Compound & Symmetry & Case & Theory & Remark & γ_surf [J/m2] \\
\hline
tetragonal CdGeN2 (cadmium germanium nitride) & I-42d, tetragonal & (110)-oriented surface, d_slab = 8.6 Å & r2SCAN+D3(BJ) & - & 1.89 \\
tetragonal Hf4ZnGa intermetallic & P4/mcc, tetragonal & (101)-oriented surface, d_slab = 4.0 Å & DFT-r2SCAN & - & 1.90 \\
Au3InSb2 & I4/mmm & (100) surface, 7.9 Å film & DFT-PBEsol & - & 0.76 \\
cubic TiV2Ir intermetallic & F-43m, cubic & (110)-oriented surface, d_slab = 6.4 Å & r2SCAN+D3(BJ)-ATM+SOC & doubtful: it includes the strain energy of another functional's geometry & 3.09 \\
Ta4W5 & I4/mmm & (101) surface, 6.1 Å film & DFT-r2SCAN & - & 3.58 \\
orthorhombic IrIn3 intermetallic & Pnma, orthorhombic & (110)-oriented surface, d_slab = 8.3 Å & PET-OMAD-S (machine-learned potential) & - & 0.91 \\
triclinic ruthenium silver oxide (RuAgO4) & P-1, triclinic & (010)-oriented surface, d_slab = 14.4 Å & DFT-PBEsol & - & 0.35 \\
tetragonal Ir4Cu intermetallic & I4/m, tetragonal & (101)-oriented surface, d_slab = 12.8 Å & DFT-PBEsol & - & 3.19 \\